DFT results

the Hf-Pt-Ni compound HfPtNi2 in P4/mmm, no. 123 (at the lattice parameters of HfPtPd2) was studied in HSE12s, where its theoretical energy band gap equals 0.00 eV.
Within HISS, the Mg-Ga compound MgGa in Pm-3m, no. 221 is found to have a theoretical energy band gap of 0.00 eV.
Within DFT-HSE06, ordered AlP0.8Sb0.2 in R3m, no. 160 (under biaxial strain of +1% in the (0001) plane) is found to have a theoretical energy band gap of 0.69 eV.
Within HLE17, the Co-W compound CoW in Pm-3m, no. 221 (remark: not the ground state) is found to have a theoretical energy band gap of 0.00 eV.
Within revPBE0+SOC, CsKAg2Te2 in P-3m1 (on the lattice of CsKNa2Te2) is found to have a theoretical energy band gap of 1.96 eV.
Within SOGGA11-X, ordered CaAs0.5P3.5 in P1, no. 1 is found to have a theoretical energy band gap of 2.66 eV.
Within sX-LDA, PbCdSn2Se4 in Pmmm is found to have a theoretical energy band gap of 0.00 eV.
Al6GaBN8 in F-43m, no. 216 was studied in PBE0, where its theoretical energy band gap equals 5.21 eV.
the lanthanum palladium zinc germanide LaPdZnGe2 in I-4m2, no. 119 (under biaxial strain of +1% in the (110) plane) was studied in DFT-HSE06, where its theoretical energy band gap equals 0.00 eV.
Hf2Zr4Ni5Ru in I4mm was studied in HSEsol, where its theoretical energy band gap equals 0.00 eV.
Within HISS, ordered Sn0.5Ge0.5 in P-6m2, no. 187 (uniaxially strained by +0.75% along [0001]) is found to have a theoretical energy band gap of 0.00 eV.
CsAgC2 in P4/mmm was studied in DFT-HSE06, where its theoretical energy band gap equals 3.41 eV.
Ga2S2Te in Cc, no. 9 (uniaxially strained by +1.5% along [100]) was studied in GW (G0W0@PBEsol), where its theoretical energy band gap equals 2.78 eV.
InFeF6 in P-1 was studied in DFT-r2SCAN, where its theoretical energy band gap equals 2.73 eV.
the tantalum cobalt silicide Ta4CoSi in I422, no. 97 (uniaxially strained by -1.6% along [110]) was studied in PBEsol+DMFT, where its theoretical energy band gap equals 0.00 eV.
ordered In0.25Ga0.75P0.5Sb0.5 in P3m1, no. 156 was studied in optB88-vdW, where its theoretical energy band gap equals 0.00 eV.